Calculated properties

Formula, Symmetry, System, Functional, Result
Zn7Al, P-6m2, "neutral Zn vacancy (site 2 of 3), 48-atom cell", mBEEF, DOS within ~0.4 eV of EF 0.212 states/eV per atom
Cr5Te4Se4, C2/m, "I substituting for Te, 1 in 8", PBEsol, DOS within ~0.4 eV of EF 0.388 states/eV per atom; spin polarisation near the Fermi level 75.91 %; cell spin magnetic moment 29.07 μB; largest single-site spin moment (m_max) 2.963 μB
Ti4Ir7Si6, Im-3m, "Nb substituting for Ti, 1 in 8", optPBE-vdW, DOS within ~0.4 eV of EF 0.779 states/eV per atom
Ba2Pd3As3, Immm, "Cs dopant on a Ba site (next to 8 As and 6 Pd), 1 in 8", PBEsol, DOS within ~0.4 eV of EF 0.416 states/eV per atom